| Formula | Symmetry | Functional | net magnetic moment μ [μB per atom] |
|---|---|---|---|
| Ca4N2F | R-3m | DFT-r2SCAN | 0.00 |
| Tl2Ge4O9 | P63/m, no. 176 | DFT-r2SCAN | 0.00 |
| BaLa9Ge2S8 | R-3m | DFT-r2SCAN | 0.00 |
| CsGaPo2 | I4/mcm, no. 140 | DFT-HSE06 | 0.00 |